First-principles data

AgScBaS₂Se (space group Cmcm, No. 63) was studied in PBEsol, where its polycrystalline transverse sound velocity equals 1.807 km/s and its θD^el equals 213.1 K.

HfAl₂N (space group Immm, No. 71) was studied in PBEsol, where its polycrystalline transverse sound velocity equals 3.219 km/s and its θD^el equals 441.3 K.